r²SCAN run on Sb2O(SO4)2 (space group P4_12_12, No. 92), (0 0 1) surface plane finished: E_vac − E_VBM = 7.23 eV
Boltzmann equation in PET-MAD, on a structure that the potential relaxed and DFT didn't run on SrHfV2O8 (space group P2_1/c, No. 14), temperature: 300 finished: average κ_L at 300 K (MLIP, BTE) = 2.24 W m⁻¹ K⁻¹, lattice thermal conductivity (LTC) along the highest-LTC direction, MLFF-based BTE, 300 K = 2.67 W m⁻¹ K⁻¹, lowest directional lattice thermal conductivity at 300 K from the Boltzmann transport equation with a machine-learning interatomic potential = 1.68 W m⁻¹ K⁻¹, anisotropy factor κ_lat(max)/κ_lat(min) at T = 300 K from the BTE with MLIP force constants = 1.59, average lattice thermal conductivity without isotope scattering at 300 K from the Boltzmann transport equation with a machine-learned interatomic potential = 2.25 W m⁻¹ K⁻¹, MLIP-predicted mean relative line width of the phonon modes at 300 K from the Peierls-Boltzmann equation = 2.26 %
phonons at Γ and the response to a field (r2SCAN) run on Li3PbBi3Te7 (space group R3), temperature: 600, bands: hse06, carriers: electrons, doping: 19 finished: AMSET input static dielectric constant ε_0 = 139.2, effective polar optical phonon energy = 17 meV
r2SCAN+rVV10 run on Heusler ErPd2In finished: bulk modulus = 126 GPa
r²SCAN run on Ti5GeN4 (space group P6_3/mmc, No. 194) finished: average volume per atom = 10.8 Å³/atom
r²SCAN run on Zr5Te4 (space group I4/m, No. 87) finished: magnetic moment per atom = 0.00 μ_B/atom
r²SCAN run on Fe2Zn (space group I4/mmm) finished: largest site-resolved magnetic moment = 2.74 μB, magnetisation μ_0M = 1.62 T, Fermi-level spin polarization magnitude = 48 %, energy change from FM to the most stable non-FM ordering = 61.2 meV per magnetic atom
HSE06 run on LaScSi2O4N2 (space group C2/c, No. 15) finished: calculated VBM–CBM gap = 4.84 eV
DD-r2SCANH run on LaNdO2(O2) (space group Cm, No. 8) (remark: 4f levels left out) finished: calculated VBM–CBM gap = 6.33 eV
r²SCAN run on CdAlGe3Si3AsSe (space group R3m) finished: average volume per atom = 23.3 Å³/atom
HSE06 run on KNaLiAs (space group P2_1/m, No. 11) finished: calculated VBM–CBM gap = 1.01 eV
r²SCAN run on LuNi2B2C (space group I4/mmm, No. 139), (1 1 0) surface plane, no spin finished: surface energy = 2.05 J m⁻²